{"formula": "ordered SrMg0.5Zn3.5", "sg": "P-4m2", "xc": "r²SCAN", "electron-phonon coupling strength": 0.59, "relative contribution of the three lowest phonon branches to λ [%]": 34, "superconducting transition temperature [K]": 1.4, "anisotropic Tc [K]": 1.4, "Tc (McMillan) [K]": 1.6, "superconducting transition temperature from the Allen–Dynes formula [K]": 1.7}
{"formula": "BaAg2SiSe2S2", "sg": "C2", "xc": "r²SCAN and r²SCAN+rVV10", "index of refraction (polarization at polar angle 63° from z, azimuth 0° from x)": 2.368, "index of refraction (polarization at polar angle 27° from z, azimuth 180° from x)": 2.514, "n (E ∥ b)": 2.570}
{"formula": "C4H14O6P2Sn", "sg": "P21/c", "case": "hole-type charge carriers", "xc": "r²SCAN + SOC", "remark": "The holes are so heavy that they may hop rather than move in bands, which the calculation assumes", "peak thermoelectric power factor per relaxation time at room temperature [×10¹⁰ W/(m K² s)]": 6.4, "peak thermoelectric power factor per relaxation time at 600 K [×10¹⁰ W/(m K² s)]": 7.1, "peak thermoelectric power factor per relaxation time at 900 K [×10¹⁰ W/(m K² s)]": 6.7}
{"formula": "ordered Mg0.5Zn0.5O", "sg": "Pna21", "xc": "r²SCAN", "single-axis r.m.s. amplitude of vibration of O at 0 K [pm]": 5.4, "single-axis r.m.s. amplitude of vibration of O at room temperature [pm]": 7.8, "single-axis r.m.s. amplitude of vibration of Mg at 0 K [pm]": 5.0, "single-axis r.m.s. amplitude of vibration of Mg at room temperature [pm]": 7.8, "single-axis r.m.s. amplitude of vibration of Zn at 0 K [pm]": 4.2, "single-axis r.m.s. amplitude of vibration of Zn at room temperature [pm]": 8.0}